Calculated properties

## cubic Cs2 S3 Sn2 in I213, (110) face
r²SCAN results
surface energy per unit area: 0.2 J/m2

## LiPd3H4 in Pbam, (201) surface
GGA-PBEsol results
surface energy per unit area: 0.9 J/m2

## monoclinic Al2 Cd2 Te5 in C2, (101) face
r2SCAN+rVV10 results
surface energy per unit area: 0.5 J/m2

## CsAlSb4 in Pnma, (203) surface
r2SCAN+rVV10 results
remark: may be polar
surface energy per unit area: 0.6 J/m2

## tetragonal Fe2 S4 Si1 in P-42m, (100) face
r²SCAN results
surface energy per unit area: 0.4 J/m2

## Ba4ScNb3O12 in Im-3m, (210) surface
r²SCAN results
surface energy per unit area: 1.3 J/m2

## orthorhombic Cd1 Sb4 Zn1 in F222, (100) face
r2SCAN+rVV10 results
surface energy per unit area: 0.4 J/m2

## monoclinic As1 Be1 Bi1 Cs4 in P21/m, (20-1) face
r2SCAN+rVV10 results
surface energy per unit area: 0.2 J/m2

## monoclinic B4 Co4 Cu1 Fe1 Ni2 in Pm, (10-1) face
r²SCAN results
surface energy per unit area: 2.5 J/m2

## trigonal Al1 O6 Sc1 Te1 in P-31c, (0001) face
r²SCAN results
surface energy per unit area: 1.5 J/m2

## alpha-SeO2, (201) face
r²SCAN results
surface energy per unit area: 0.2 J/m2

## TiNiSi-type MnCoGe, (112) face
r²SCAN results
surface energy per unit area: 1.6 J/m2

## rhombohedral As1 Bi1 Se2 in R-3m, (01-15) face
GGA-PBEsol results
remark: perhaps lowered by a distortion
surface energy per unit area: 0.1 J/m2

## hexagonal Cr1 N4 V3 in P-6m2, (11-20) face, spin-paired calculation
r²SCAN results
surface energy per unit area: 3.3 J/m2

## Nb6PtAl in Pm-3, (211) surface
r²SCAN results
surface energy per unit area: 2.3 J/m2

## chalcopyrite ZnSnAs2, (110) face
r²SCAN results
surface energy per unit area: 0.7 J/m2

## ZnAl2SiN4 in Pmc21, (102) surface
r²SCAN results
surface energy per unit area: 2.9 J/m2

## triclinic Br5 Li1 O4 W2 in P-1, (100) face
r2SCAN+rVV10 results
remark: perhaps lowered by a distortion
surface energy per unit area: 0.1 J/m2

## cubic S1 Sn1 in P213, (100) face
r2SCAN+rVV10 results
surface energy per unit area: 0.4 J/m2

## tetragonal Ge3 In3 Li2 in I-4m2, (102) face
GGA-PBEsol results
surface energy per unit area: 0.7 J/m2

## orthorhombic Ga1 In1 S2 in Pmn21, (010) face
r2SCAN+rVV10 results
surface energy per unit area: 0.6 J/m2

## hexagonal As3 S4 Si3 W2 in P-6, (10-12) face
r2SCAN+D4 results
remark: may be polar
surface energy per unit area: 0.9 J/m2

## Cd3Zn5Br16 in C2, (110) surface
r2SCAN+rVV10 results
surface energy per unit area: 0.2 J/m2

## Li2Ni5TiO8 in Immm, (110) surface
r²SCAN results
remark: may be polar
surface energy per unit area: 1.1 J/m2